Computed values

Formula & Space group & Method & Result \\
\hline
SrIn2TiF8 & No. 10 & r2SCAN+U+rVV10 & calculated minimum direct energy gap 1.48 eV \\
La2Pt3Al4Ge & No. 115 & r²SCAN & spectral width of the hyperbolic regime 0.00 eV; mean imaginary part of the interband dielectric function from 800 to 2500 nm 40 \\
Na2TlAsBr6 & No. 146 & r2SCAN+rVV10 & m* of holes parallel to the (001) plane 0.63 m_e; effective mass of holes in the c direction 0.61 m_e \\
Tm10Mn13C18 & No. 217 & r²SCAN & Tm 5d orbital occupancy per atom 2.0; Mn 3d orbital occupancy per atom 5.7; occupied Mn 3d band center relative to the Fermi level -2.92 eV; C 2p orbital occupancy per atom 3.3; occupied C 2p band center relative to the Fermi level -3.99 eV \\
BaAgF6 & No. 2 & r²SCAN & formation enthalpy -2.3 eV per atom \\
Cu2MnSnSeS3 & No. 8 & r²SCAN & magnetization M 0.0 μB/atom \\
Er2CoGe2 & C2/m & r²SCAN & formation enthalpy -0.8 eV per atom \\
NH4ZnBr3 & P1 & r2SCAN+rVV10 shifted to the HSE06 gap & refractive index at 589 nm in a direction 30° from the a axis 1.74; n (λ = 589 nm, E at 12° to b) 1.75; refractive index (589 nm, 16° from c) 1.76 \\
CsRbSiO2S & No. 12 & r2SCAN+rVV10 & effective mass of electrons at an angle of 7° to the crystallographic a axis 0.35 m_e; me*[010] 0.41 m_e; me* (7° from c*) 0.47 m_e \\
(NH4)2PdCl6 (diammonium hexachloropalladate) & No. 14 & r2SCAN+rVV10 & atomic volume 14 Å³ per atom \\
ZrCuAuAl & P63mc & r²SCAN & interband contribution to ε2 at 3 eV 16; interband contribution to ε2 at 5 eV 11 \\
FrTl2F7 & No. 65 & r2SCAN shifted to the HSE06 gap & absorption threshold for vertical transitions at α = 1 μm⁻¹ 4.41 eV; calculated onset–gap separation (E_onset − E_gap) 0.64 eV; absorption threshold for vertical transitions at α = 10 μm⁻¹ 5.00 eV; coefficient of direct absorption for 589 nm light 0.00 per μm; limiting efficiency of a 0.5-micrometre-thick solar cell based on the direct absorption spectrum 0.0 % \\
RbAuTe & Pmma & r2SCAN+rVV10 & splitting of the top two valence bands 0.30 eV \\
K3ZnB5O10 & No. 14 & r2SCAN shifted to the HSE06 gap & absorption threshold for vertical transitions at α = 1 μm⁻¹ 6.33 eV; calculated onset–gap separation (E_onset − E_gap) 0.23 eV; absorption threshold for vertical transitions at α = 10 μm⁻¹ 8.21 eV; coefficient of direct absorption for 589 nm light 0.00 per μm; limiting efficiency of a 0.5-micrometre-thick solar cell based on the direct absorption spectrum 0.0 % \\
MgIn2Sn & No. 99 & HSE & calculated band gap 0.0 eV \\
Ca4AgO5 & No. 87 & r²SCAN & shortest Ag–O bond length 2.35 angstrom; shortest Ca–O bond length 2.35 angstrom \\